GeSSe (#49)
functional: r2SCAN+D3(BJ)
reciprocal of the direction-averaged inverse hole effective mass: 2.314 m₀

Li<sub>3</sub>CuCl<sub>4</sub> (#160)
functional: PBEsol+U
reciprocal of the direction-averaged inverse hole effective mass: 1.542 m₀